First-principles data

C2CrLiO6 (R-3); r²SCAN+U; formation energy -1.94 eV per atom
BiNaSbZn (I4/mmm); DFT-r2SCAN; formation energy -0.20 eV per atom
PtZn3(111) surface (Pm-3m); DFT-r2SCAN; surface energy 1.01 J/m²
BeCuF4 (Pnma); r²SCAN+U+rVV10 (remark: the magnetic order is undecided); magnetic moment 0.00 μB per atom
LaGaTeO6 (P312); DFT-r2SCAN; volume 13.4 Å³ per atom
Fe3Ga2Te3 (P-3m1); DFT-r2SCAN; formation energy -0.19 eV per atom
LiScSn (F-43m); DFT-HSE06; magnetic moment 0.00 μB per atom
B4PrRu4(130) surface (P42/n); DFT (LDA); surface energy 2.52 J/m²